DFT results

RPBE on r2SCAN geometries run on Ti5Si3 (pentatitanium trisilicide) (P63/mcm, No. 193), vacancy-assisted Fe migration, substitutional on the Ti site, paired with V_Ti finished: μ(Fe) in the lowest-energy state = 1.61 μ_B
RPBE on r2SCAN geometries run on CoSi2 (cobalt disilicide) (Fm-3m, No. 225), Fe_Si center finished: μ(Fe) = 2.07 μ_B